| formula | case | functional | remark | classical electron capture barrier at charge 0 from the configuration coordinate diagram [eV] | Marcus barrier for electron capture in charge state 0 [eV] |
|---|---|---|---|---|---|
| monoclinic hafnium oxide | H–C complex (H$_\text{i}$–C$_\text{O}$), 4-fold Hf-coordinated O site, mean distance 2.20 Å, total magnetic moment 1 μB for q = 0 and 0 μB for q = -1, metastable configuration for q = 0 | HSE06 | one charge is never the lowest (negative U); such barriers missed their lab check, and real ones can be far lower | 1.01 | 1.03 |